DFT results

fluorite-type CoSi₂ (Fm3̄m), (111) facet, 18.6 Å film by optB86b-vdW -> density of states within about 0.2 eV of the Fermi energy 0.483 states/eV per atom
LiNiP, (100) film, about 8 Å thick (on the ordered crystal's own axes) by DFT (PBEsol) -> density of states within about 0.2 eV of the Fermi energy 0.581 states/eV per atom
CuPt-type GaAs₀.₅Sb₀.₅ by PBE+D3(BJ) (remark: doubtful) -> density of states within about 0.2 eV of the Fermi energy 0.020 states/eV per atom
intermetallic Fe₃Co₂Ni (Cmmm), (100) facet, 3.8 Å film by DFT (PBEsol) -> density of states within about 0.2 eV of the Fermi energy 0.894 states/eV per atom, spin polarization near the Fermi level -64.48 %, highest spin magnetic moment among all atomic sites 2.878 μB
NaCl-type LuBi, (001) facet, 12.3 Å film by vdW-DF-cx -> density of states within about 0.2 eV of the Fermi energy 0.147 states/eV per atom
TiCu (P4/mmm), (110) surface, 5.6 Å film by DFT (PBE) -> density of states within about 0.2 eV of the Fermi energy 1.408 states/eV per atom
intermetallic MnFeNi (P3m1), (112̄0) facet, 3.6 Å film by DFT (PBEsol) (remark: doubtful) -> density of states within about 0.2 eV of the Fermi energy 1.812 states/eV per atom
chromium silicide (CrSi) (P2₁3) by r2SCAN meta-GGA -> density of states within about 0.2 eV of the Fermi energy 0.983 states/eV per atom
tin platinum telluride (SnPtTe₄) (C2/m), (100) facet, 16.4 Å film by r2SCAN meta-GGA -> density of states within about 0.2 eV of the Fermi energy 0.348 states/eV per atom
intermetallic Cu₂Al₃ (P3̄m1), (0001) facet, 15.0 Å film by DFT (PBE) (remark: doubtful) -> density of states within about 0.2 eV of the Fermi energy 0.309 states/eV per atom
hafnium zirconium nitride (HfZr₂N₃) (I4/mmm), (110) facet, 4.5 Å film by DFT (PBE) -> density of states within about 0.2 eV of the Fermi energy 0.398 states/eV per atom
BaAu2 (P6/mmm), (11-20) surface, 9.6 Å film by r2SCAN meta-GGA (remark: doubtful) -> density of states within about 0.2 eV of the Fermi energy 0.254 states/eV per atom
VWMoSi6 (Fmm2) by DFT (PBE) -> density of states within about 0.2 eV of the Fermi energy 0.320 states/eV per atom
CoNiSi₂As₂ (R3m), (112̄0) facet, 6.1 Å film by DFT (PBE) -> density of states within about 0.2 eV of the Fermi energy 0.595 states/eV per atom
Cu (Fm3̄m), (001) facet, 14.5 Å film by PBE+D3(BJ) -> density of states within about 0.2 eV of the Fermi energy 0.328 states/eV per atom
Pd3Ag (I4/mmm), (100) surface, 3.9 Å film by DFT (PBE) -> density of states within about 0.2 eV of the Fermi energy 1.376 states/eV per atom